First-principles data

| compound | symmetry | case | theory | remark | net spin on the atom (in its Voronoi cell) [electrons] |
|---|---|---|---|---|---|
| 3C-SiC | F-43m | vacancy of C next to a vacancy of C, 3C polytype, charge +1, spin 1/2, about Cs symmetry, nucleus: Si with 2 C at 2.02 Å and 3 Si at 2.38 to 2.63 Å, 2.63 Å from the atom with the most spin | DD-PBE0 on HSE06 geometries | - | 0.104 |
| diamond cubic Si | Fd-3m | B on Si's site next to interstitial Co, charge 0, spin 1, about C3v symmetry, nucleus: Si with 4 Si at 2.35 to 2.37 Å, 4.63 Å from the atom with the most spin, mean of 3 alike | DD-PBE0 on HSE06 geometries | - | 0.012 |
| monoclinic HfO2 | P21/c | interstitial W, charge +1, spin 1/2, about C1 symmetry, nucleus: Hf with 7 O at 2.04 to 2.26 Å, 4.94 Å from the atom with the most spin | DD-PBE0 on HSE06 geometries | - | 0.007 |
| low quartz (silica) | - | F_O–F_O pair, charge +1, spin 1/2, about C1 symmetry, nucleus: Si with 2 O at 1.58 Å and 2 F at 1.59 to 1.86 Å, 2.84 Å from the atom with the most spin | r2SCAN on HSE06 geometries | this charge is never the stable one | 0.205 |